DFT results

With r²SCAN, we obtain for C on Al's site in alpha-Al2O3 in R-3c (charge 0, C3 symmetry) a mean distance from C to 3 O neighbours (for the defect's C) of 1.408 Å and a net spin moment of 1 μB.

With r²SCAN, we obtain for the C(O)–Sr(Hf) center in ordered Hf0.5Zr0.5O2 in Pc, no. 7 (C1-symmetry defect of charge +4 at a 3-fold coordinated oxygen site, polar orthorhombic structure with alternating (001) layers of hafnium and zirconium) (remark: the structure changed as it relaxed) a mean distance from C to 3 O neighbours (for the defect's C) of 1.279 Å and a net spin moment of 0 μB.

Calculations on C on Si's site next to a vacancy of O in alpha-quartz SiO2 in P3221 (charge +2, C1 symmetry) with PBEsol at r2SCAN's lattice (remark: further local modes may be missing) yield a mean distance from C to 3 O neighbours (for the defect's C) of 1.286 Å.